Calculated properties

We ran DFT-r2SCAN on tetragonal intermetallic Hf4NiGa(210) surface (space group P4/mcc) and found that its surface energy γ is 2.09 J m⁻².
We ran DFT-r2SCAN on tetragonal Ag2CdSiO4(101) surface (space group I-4) (remark: may be polar) and found that its surface energy γ is 0.71 J m⁻².
When monoclinic intermetallic Ti3Nb2Mo(010) surface (space group P21/m) is calculated with DFT-r2SCAN, the surface energy γ is 2.17 J m⁻².
When orthorhombic perovskite SrMoO3(112) surface (space group Imma) is calculated with DFT-r2SCAN, the surface energy γ is 1.46 J m⁻².
We ran r2SCAN+rVV10 on tetragonal Ag2ZnSiTe4(001) surface (space group I-4) (remark: may be polar) and found that its surface energy γ is 0.54 J m⁻².
We ran DFT-r2SCAN on the (001) surface of LiMn2O4 (space group I41/amd) (remark: perhaps lowered by a distortion) and found that its surface energy γ is 0.78 J m⁻².
We ran DFT-r2SCAN on the (111) surface of TaCo4Be3 (space group P4/mmm) (no spin) and found that its surface energy γ is 3.01 J m⁻².
We ran DFT-r2SCAN on the (100) surface plane of tetragonal YFe4Ge2 (yttrium iron germanide) (space group P42/mnm) and found that its surface energy γ is 1.85 J m⁻².